When the (375) surface of TiN in Fm-3m (unreconstructed, vicinal to Ti-ended (111), lowest-energy edge termination in PBEsol at midway chemical potentials, whose least coordinated atom is Ti with 3 neighbours, with 1 more N atom per period than the crystal and its terraces would have) is calculated with GGA-PBEsol (remark: not checked against measurements), the surface energy (chemical potentials midway between the pure elements' limits) is 3.33 J/m².
We ran r2SCAN+rVV10 on O2 adsorbed on the bare (0001) facet of Re (coverage 0.95 per nm², reacted: split into 2 × O (on Re), 1 O-O bond opened) (remark: this method missed its lab check; other products may be lower) and found that its reactive adsorption energy from the gas (negative if exothermic) is -7.67 eV.
We ran r2SCAN on r2SCAN+rVV10 geometries on a C atom (in C2F3O2; bonded to 2 O and C) of the adsorbed product of the step OH* + CF3COOH → O2CCF3* + H2O on hydroxylated bixbyite In2O3(111), with 3.4 bridging OH per nm² (coverage 0.56 per nm²) (remark: the product may have lower forms; less sure, as electrons probably drifted into a level that the hole pulls down) and found that its Bader charge of C (with the core hole, counting its charge) is 0.58 e and its adsorbate's gain of Bader electrons with the core hole (which overstates the charge transfer) is 0.37.
When a C atom (in CO; bonded to O, and to N and Si of the surface) of reacted CO (inserted into a surface Si-N bond) on amorphous Si3N4 with 4.3 F and 4.3 NH per nm² (coverage 0.86 per nm²) is calculated with r2SCAN ΔSCF on r2SCAN+rVV10 geometries (remark: not checked against measurements; one small patch, and a learned potential made the glass; the surface is metastable, as it has a lower form; other products may be lower; less sure, as electrons probably drifted into a level that the hole pulls down), the core-level C 1s binding-energy shift (relative to C bonded to O in gaseous CO) is -4.52 eV and the final-state (screening) part of the C 1s shift (relative to C bonded to O in gaseous CO) is -3.91 eV.
When the reaction Si-O + HCl → Si-Cl + H-O of one molecule with one Si-O bond in Si44O66 model of amorphous SiOₓ with x = 1.5 (for one representative 1.63 Å Si–O bond, attacked Si coordinated by 4 O, leaving O by 2 Si, Si–O–Si angle 156°) is calculated with r2SCAN on r2SCAN+rVV10 geometries (remark: not checked against measurements; the glass is a bond-switching model), the energy of the molecule beside the bond before it reacts (relative to the free gas and the empty glass) is 0.15 eV.
When Mg and W co-doped wurtzite GaN (37.5% and 12.5% of cation sites, respectively) (zero stress, single Ga24Mg18W6N48 SQS, lowest-energy unconstrained switching path found, 48 f.u. reversed) is calculated with r2SCAN+rVV10 (remark: not checked against measurements), the switching barrier is 61.8 meV per formula unit.
When the reaction 1/2 [RhCl(CO)2]2(g) + 1/4 [AlH(CH3)2]2(g) → Rh(s) + 1/2 Al(CH3)Cl2(g) + 2 CO(g) + 1/2 CH4(g) is calculated with r2SCAN+rVV10//rev-vdW-DF2 (remark: this method missed its lab check, putting depositions too far uphill), the electronic reaction energy is 0.50 eV.
When vanadium diffusing by the vacancy mechanism in Al3Nb in I4/mmm, No. 139 (on the Al sublattice, in a pair with one Al vacancy) is calculated with PBEsol on r2SCAN geometries (remark: not checked against measurements; an upper bound; activation energies built on it missed their lab check), the migration barrier (within the (001) plane) is 1.23 eV, the upper bound on the migration barrier (in all three dimensions) is 1.47 eV and the top of the highest hop in which the guest moves (above the lowest guest-vacancy pair) is 0.95 eV.